Computed values

| crystal | space group | case | theory | remark | log10 of the vacancy concentration per host atom required to trap 50% of the F at 100 °C | log10 of the vacancy concentration per host atom required to trap 50% of the F at 400 °C | log10 of the vacancy concentration per host atom required to trap 50% of the F at 800 °C |
|---|---|---|---|---|---|---|---|
| titanium disilicide (TiSi2) | Cmcm | V_Ti–F complex | DFT-r2SCAN | not checked against measurements | -24.4 | -13.8 | -8.9 |